Calculated properties

We ran ωB97M-V//r2SCAN+rVV10 on the reaction Al* + F* + C2H6(g) → Al(C2H5)* + HF(g) at a top Al atom (originally bonded to 3 F and 3 O) on fluorinated (0001)-oriented alpha-phase Al2O3, fluorine areal density 10.2×10¹⁴ cm⁻² (1.37 nm² supercell with the surface rebuilt) (remark: not checked against measurements; a state may be metastable; the starting site has a lower form; the surface has many rebuilt forms, and lower ones may exist) and found that its ΔE_rxn for the ligand-uptake step is 1.81 eV.
When the reaction Al(NMe2)2* + F* + Ga(NMe2)3(g) → Al(NMe2)3* + GaF(NMe2)2(g) at a top Al atom (originally bonded to 5 F) on α-AlF3(01-12), 5c site (in-plane supercell area: 1.92 nm2) is calculated with RPBE//r2SCAN+rVV10 (remark: not checked against measurements; a state may be metastable), the ΔE_rxn for the ligand-uptake step is 1.00 eV.
We ran rev-vdW-DF2//r2SCAN+rVV10 on the reaction Zr(HCOO)3* + F* + HCOOH(g) → Zr(HCOO)4* + HF(g) at a top Zr atom (originally bonded to already come out onto the surface, 6.4 Å from its site, and has 6 F) on surface-fluorinated monoclinic ZrO2(-111) (F coverage: 18.0 atoms/nm²) (1.33 nm² supercell with the surface rebuilt) (remark: not checked against measurements; includes a rearrangement of the surface; the surface has many rebuilt forms, and lower ones may exist; the surface is metastable, as it has a lower form) and found that its ΔE_rxn for the ligand-uptake step is 0.04 eV.
We ran RPBE//r2SCAN+rVV10 on the reaction ZrBr* + F* + HBr(g) → ZrBr2* + HF(g) at a top Zr atom (originally bonded to 6 F) on beta-ZrF4 (100) (in-plane supercell area: 1.54 nm2) (remark: not checked against measurements; a state may be metastable) and found that its ΔE_rxn for the ligand-uptake step is 0.72 eV.